r²SCAN run on Sc2NSe (space group R-3m) finished: Sc 3d electron count per atom (filled states) = 1.6, mean energy of the filled scandium 3d states measured from the Fermi level = -3.31 eV, N 2p electron count per atom (filled states) = 4.3, mean energy of the filled nitrogen 2p states measured from the Fermi level = -4.24 eV, Se 4p electron count per atom (filled states) = 4.7, mean energy of the filled selenium 4p states measured from the Fermi level = -4.49 eV
r²SCAN run on MgPd2Pt intermetallic (space group Fm-3m, No. 225) finished: Pd 4d electron count per atom (filled states) = 9.5, mean energy of the filled palladium 4d states measured from the Fermi level = -2.62 eV, Pt 5d electron count per atom (filled states) = 9.2, mean energy of the filled platinum 5d states measured from the Fermi level = -2.55 eV